First-principles data

Q: What does r2SCAN give for the (110) surface of B2 LaMg (Pm-3m) (ending in LaMg over LaMg)?
A: The shift of the outer Mg atoms toward the vacuum, relative to the slab midplane is -0.17 Å and the shift of the outer La atoms toward the vacuum, relative to the slab midplane is 0.00 Å.